## Na3TaS4 (P-43m)
PET-MAD-S 1.6 (machine-learned potential) results
isotropic shear modulus μ (Hill approximation): 6.91 GPa
VRH Young's modulus: 16.98 GPa
elastic modulus C11: 38.43 GPa
elastic modulus C12: -3.61 GPa
elastic modulus C44: 2.53 GPa
Poisson's ratio (Hill): 0.228

## Zr2MoCu (No. 225)
r²SCAN results
ΔEf: -0.1 eV per atom

## Y2IrAgC (No. 123)
GGA-PBEsol results
atomic volume: 19 Å^3/atom

## rock-salt cadmium sulphide (No. 225), +2% biaxial strain in the (001) plane
PET-OMat-S (machine-learned potential) results
strain energy: 5.759 meV/atom
average in-plane normal stress (+ tensile, − compressive): 2.168 GPa

## SbP (antimony phosphide) (No. 164)
r2SCAN+D4 results
atomic volume: 28 Å^3/atom

## Cd3ZnS2Te2 (R3m)
PET-OMAD-S (machine-learned potential) results
atomic volume: 28 Å^3/atom

## YAuAgMg (F-43m)
HSE results
density of electronic states g(E) within roughly 0.2 eV on either side of the Fermi level: 0.548 states/eV per atom
average vF: 6.909 10⁵ m/s

## MnAl (manganese aluminum) (No. 221), -1.6% biaxial strain in the (110) plane
DFT-LDA results
remark: doubtful
strain energy: 6.858 meV/atom

## RbCa2TaO5 (No. 71)
HSE results
theoretical Eg^dir: 4.827 eV

## CuScSe2 (No. 123)
r²SCAN results
atomic volume: 19 Å^3/atom

## RhIn2 (No. 123)
SevenNet-0 (machine-learned potential) results
compression modulus: 90 GPa

## ordered Sn0.375Ge0.625 (No. 8), +3% biaxial strain in the (001) plane, other dimensions held
MACE-MPA-0 (machine-learned potential) results
lowest Γ-point phonon frequency excluding acoustic modes (imaginary reported as negative): 46.51 cm-1

## Ba2OsH6 (Fm-3m)
GGA-PBEsol results
static εr: 11

## ordered Sn0.5Ge0.5 (No. 187), -3% uniaxial strain along [0001]
optPBE-vdW results
atomic volume: 30 Å^3/atom

## K2SrSnS4 (No. 121), -4.5% biaxial strain in the (001) plane, other dimensions held
HSE results
theoretical energy band gap: 3.5 eV

## HfVTi2N4 (No. 47)
HSE results
density of electronic states g(E) within roughly 0.2 eV on either side of the Fermi level: 0.373 states/eV per atom